When Ta at the Σ5 (210)[001] symmetric tilt boundary in body-centred cubic W (1.11 at/nm² of solute) is calculated with RPBE (remark: the same calculation in r2SCAN missed its lab check), the impurity segregation energy at its preferred segregation site, relative to its preferred site in bulk tungsten (negative if bound) is -0.30 eV.